Simulation summary

Compound, Case, Theory, Remark, Distance from the attacked C to the double bond's other C [Å], C–F distance (attacked atom to the molecule's F) [angstrom], Distance between the F of the molecule and the transferred H [angstrom], Distance from the double bond's other C to the transferred H [Å]
a-C:H network whose H atomic fraction is 36% (represented by C96H54), "reaction C=C + HF → C(F)-CH of one molecule with one C=C bond, at one 1.37 Å bond picked for a low product, with the attacked C bonded to 1 H and 2 C, and the double bond's other C to 3 C at angles of 108° and 127° to the bond, in the product", r²SCAN+rVV10, the glass is a bond-switching model, 1.62, 1.43, 3.16, 1.06